portlandite CaH<sub>2</sub>O<sub>2</sub>, free-standing 2D crystal, 1L nanosheet
functional: DFT (LDA)
ionization energy: 5.16 eV

MoSeTe [P6<sub>3</sub>mc], free-standing 2D crystal, 1L nanosheet
functional: DFT (LDA)
remark: doubtful
ionization energy: 5.00 eV

Ge<sub>2</sub>SiC (11-20) [P3m1], film 7.1 angstroms in thickness
functional: DFT-PBEsol
ionization energy: 4.44 eV

As2STe2 [Cm], (010) surface, 5.9 Å film
functional: DFT (r2SCAN)
ionization energy: 4.50 eV

SiGe (010) [Imm2], H-passivated thin film, t = 12.9 Å
functional: hybrid DFT (HSE06)
ionization energy: 4.73 eV

barium calcium fluoride (BaCa<sub>2</sub>F<sub>6</sub>) [P-3m1], (10-10) face, film 10.5 angstroms in thickness
functional: HSE06@PBE
ionization energy: 8.68 eV

Al2TeSe, sheet
functional: HSE03
remark: doubtful
ionization energy: 5.91 eV

Ga<sub>2</sub>AlP<sub>2</sub>Sb, slab model of the (11-20) surface, thickness t ≈ 8 Å (ordered-cell indices)
functional: RPBE
ionization energy: 4.95 eV